DFT results

| formula | symmetry | system | method | remark | CBM depth below vacuum [eV] |
|---|---|---|---|---|---|
| (110) monoclinic barium zirconium tungsten nitride BaZrWN4 surface | P21/m, #11 | 8.0 Å film | r2SCAN+SOC | doubtful: the cells may differ in a second way, such as a distortion that only some of them made, so their differences needn't come from the stated change | 1.70 |
| monoclinic ordered WS1.5Te0.5 | C2/m, #12 | 2D sheet, 3 layers | HSE06+D3(BJ) | doubtful | 4.34 |
| (010) monoclinic AsGa3P2 surface | Cc, #9 | 11.7 Å film | HSE | - | 3.91 |
| (110) tetragonal rubidium scandium oxide RbScO2 surface | I-42d, #122 | 10.5 Å film | r2SCAN+D3(BJ) | - | 1.23 |
| (100) tetragonal CdKNaS4Sn surface | I-4, #82 | 7.0 Å film | SCAN+rVV10 | - | 3.71 |
| (11-20) trigonal thallium nickel gallium fluoride TlNiGaF6 surface | P312, #149 | 7.8 Å film | r²SCAN | - | 4.21 |
| (11-20) rhombohedral ordered Mg0.2Cd0.8S surface | R3m, #160 | 6.2 Å film | GGA-PBEsol | - | 3.97 |
| (110) orthorhombic BiCaIO2 surface | Cmcm, #63 | 5.2 Å film | HSE | - | 1.65 |
| HgPb2Br4 | C2/m | (001) surface, 7.2 Å film | r2SCAN+rVV10 | - | 4.75 |
| rhombohedral FGaS | R3m, #160 | 2D sheet, 1 layer | HSE06+D3(BJ) | doubtful | 3.00 |
| (11-20) trigonal CdPb2SeTe2 surface | P3m1, #156 | 6.6 Å film | HISS | - | 4.09 |
| trigonal silver hafnium chloride Ag2HfCl6 | P-31m, #162 | 2D sheet, 4 layers | rVV10 | - | 4.54 |
| monoclinic SSeSn | P2/m, #10 | 2D sheet, 1 layer | TASK | - | 4.84 |
| cubic cadmium polonide (CdPo) | F-43m, #216 | (110) facet, 7.1 Å film | HSE | - | 3.75 |
| MgTe | R-3m | sheet, 1 layer | r2SCAN+D4 | - | 2.80 |
| (010) orthorhombic ordered MgS0.2Se0.8 surface | Immm, #71 | 5.4 Å film | sX-LDA | - | 3.27 |
| (100) orthorhombic Hg3STe2 surface | Imm2, #44 | 8.9 Å film | LDA | - | 4.43 |
| Sr3Bi2 | P-3m1 | (11-20) surface, 11.2 Å film | GGA-PBEsol | - | 3.10 |
| rhombohedral dilanthanum triselenide (La2Se3) | R-3c, #167 | (0001) facet, 6.5 Å film | HSE | - | 2.28 |
| (100) tetragonal AlAs4In4P surface | I-4m2, #119 | 4.2 Å film | r²SCAN | - | 3.51 |
| rubidium nickel hydride Rb2NiH4 | - | (100)-cut slab, about 9 Å thick (on the ordered crystal's own axes), with Cl for the outermost H | HSE | - | 3.30 |
| (100) tetragonal AlB2N2P surface | I-4m2, #119 | 8.9 Å film | GGA-PBEsol | - | 3.96 |
| SnGe4C | I-4m2 | (100) surface, 3.8 Å film, hydrogen-capped | PBEsol+D3(BJ) | - | 3.92 |
| Cd2SnGeAs4 | I-42m | (100) surface, 5.9 Å film | HSE | - | 4.58 |